Compound, Symmetry, Method, Remark, Result
CdBe3S3Se, Pmm2, r2SCAN+D3(BJ), -, hole mass (harmonic mean over directions) 0.530 m_e
K4InI4Br, Cm, r²SCAN, -, hole mass (harmonic mean over directions) 0.675 m_e; highest zone-centre vibration of the computed cell 118.5 cm⁻¹; energy of mixing from K4InBr5 and K4InI5 in the I4/m structure 5.246 meV/atom
CaMgRb2I6, Pm, MVS, doubtful, hole mass (harmonic mean over directions) 1.449 m_e
Be2CdZnSe4, P3m1, r²SCAN, -, hole mass (harmonic mean over directions) 0.472 m_e
MgCdZnS3, P63mc, r²SCAN, -, hole mass (harmonic mean over directions) 0.684 m_e
BiNbO4, Cmc21, optB86b-vdW, -, hole mass (harmonic mean over directions) 1.573 m_e
SrYAgSe3, Cmcm, r2SCAN+D3(BJ)-ATM, -, hole mass (harmonic mean over directions) 0.473 m_e
ordered NaMgAs0.5Sb0.5, P4mm, r²SCAN, -, hole mass (harmonic mean over directions) 0.465 m_e
La3YO4Br2I2, I4mm, r2SCAN+D3(BJ), -, hole mass (harmonic mean over directions) 0.962 m_e; highest zone-centre vibration of the computed cell 551.2 cm⁻¹; energy of mixing from Y2O2BrI and La2O2BrI in the P4mm structure 5.365 meV/atom
BaV2As2O11, R-3m, r2SCAN+D3(BJ), doubtful, hole mass (harmonic mean over directions) 1.574 m_e
Ga2B4As3Sb3, P3m1, r²SCAN, -, hole mass (harmonic mean over directions) 0.188 m_e
CsRbNa2S2, P4mm, SOGGA11, doubtful, hole mass (harmonic mean over directions) 1.904 m_e
InGaB3As5, Cm, DFT-LDA, doubtful: the gap is so narrow that the bands may be inverted, hole mass (harmonic mean over directions) 0.254 m_e
Mg2BeZnS4, R3m, GGA-PBEsol, -, hole mass (harmonic mean over directions) 0.630 m_e; shear modulus (Hill average) 24.12 GPa; Young's modulus (Hill average) 64.79 GPa; elastic constant C11 105.8 GPa; elastic constant C12 48.73 GPa
Rb5AgO2Te, P4/mmm, HSE, doubtful, hole mass (harmonic mean over directions) 2.015 m_e
ordered AlAs0.25Sb0.75, P-4m2, TM, -, hole mass (harmonic mean over directions) 0.218 m_e